Calculated properties

Formula & System & Theory & Remark & Tail-group tilt (from surface normal) [degrees] \\
\hline
clean ruthenium (0001) surface & ordered monolayer of the phosphonic acid C8H19O3P (R-PO(OH)2 → RPO3* + H2, R = octyl), 3.17 molecules per square nanometre, with 1 in the computational cell & rev-vdW-DF2 & this kind of calculation missed its lab check; such tilts were far too large & 51 \\
clean molybdenum (110) surface & ordered monolayer of the phosphonic acid C11H25O3P (R-PO(OH)2 → RPO3H* + ½ H2, R = undecyl), 3.58 molecules per square nanometre, with 1 in the computational cell & rev-vdW-DF2 & this kind of calculation missed its lab check; such tilts were far too large & 53 \\
clean copper (111) surface & ordered monolayer of the alkyne C10H18 (R-C≡CH → RCC* + ½ H2, R = octyl), 3.64 molecules per square nanometre, with 1 in the computational cell & rev-vdW-DF2 & this kind of calculation missed its lab check; such tilts were far too large & 54 \\